CdN4H8Cl2 (space group C2/m, monoclinic) | DFT (PBEsol) | formation enthalpy: -0.5 eV per atom
ZnIr2Hf2 (space group P4/mbm, tetragonal) | SCAN (remark: doubtful: it includes the strain energy of another functional's geometry) | formation enthalpy: -0.8 eV per atom
La2CCl2 (space group P-3m1, trigonal) | HSE06+D3(BJ) (remark: doubtful: it includes the strain energy of another functional's geometry) | formation enthalpy: -1.6 eV per atom
Pd3Cd7 (space group Im-3m) | DFT (PBEsol) | formation enthalpy: -0.2 eV per atom
Co2YAs2 (space group I4/mmm, tetragonal) | DFT-LDA | formation enthalpy: -0.8 eV per atom
PbIrBaO6 (space group P312, trigonal) | SevenNet-l3i5 (machine-learned potential) | formation enthalpy: -1.3 eV per atom
Cs3K3As2 (space group R-3m) | SG4 | formation enthalpy: -0.1 eV per atom
SnCoCuTe4 (space group Imma, orthorhombic) | BEEF-vdW | formation enthalpy: -0.1 eV per atom
Rh8HfMg3 (space group P3m1, trigonal) | DFT (PBEsol) | formation enthalpy: -0.4 eV per atom
PtHgF6 (space group R-3, rhombohedral) | r2SCAN-L (remark: doubtful: it includes the strain energy of another functional's geometry) | formation enthalpy: -1.5 eV per atom
ordered In0.5Al0.5As0.5Sb0.5 (space group Pmc21, orthorhombic) | DFT (PBEsol) | formation enthalpy: -0.2 eV per atom
CaSc2CSn (space group P4/mmm, tetragonal) | vdW-DF (remark: doubtful: it includes the strain energy of another functional's geometry) | formation enthalpy: -0.7 eV per atom
ordered Sc2AgIn0.5Al0.5 (space group R-3m, rhombohedral) | HSE06 hybrid DFT (remark: doubtful: it includes the strain energy of another functional's geometry) | formation enthalpy: -0.4 eV per atom
PuNaKCl6 (space group Cm, monoclinic) | r2SCAN meta-GGA (remark: doubtful: it includes the strain energy of another functional's geometry) | formation enthalpy: -2.1 eV per atom
Pb3MgSe4 (space group P-43m, cubic) | PET-OMAD-S (machine-learned potential) | formation enthalpy: -0.5 eV per atom
ordered In0.25Al0.75As0.25P0.25Sb0.5 (space group I212121, orthorhombic) | MACE-MPA-0 (machine-learned potential) | formation enthalpy: -0.3 eV per atom
WNbSe4 (space group Pm, monoclinic) | rVV10 | formation enthalpy: -0.6 eV per atom
Li5Mg (space group P-62m, hexagonal) | DFT (PBEsol) | formation enthalpy: 0.0 eV per atom
Bi4STe5 (space group Cm) | rev-vdW-DF2 | formation enthalpy: -0.2 eV per atom
AlLaCl6 (space group C2, monoclinic) | PET-OMAD-S+D3(BJ) (machine-learned potential) | formation enthalpy: -1.9 eV per atom
GaLiSTe (space group Cc, monoclinic) | r2SCAN meta-GGA | formation enthalpy: -1.0 eV per atom
ZnPbTe2 (space group R-3m, rhombohedral) | DFT (PBEsol) | formation enthalpy: -0.2 eV per atom
La3VSb5 (space group P63/mcm) | r2SCAN meta-GGA (remark: doubtful: it includes the strain energy of another functional's geometry) | formation enthalpy: -1.0 eV per atom
Zn2GaMg (space group Pmma) | MS-PBEl (remark: doubtful: it includes the strain energy of another functional's geometry) | formation enthalpy: -0.1 eV per atom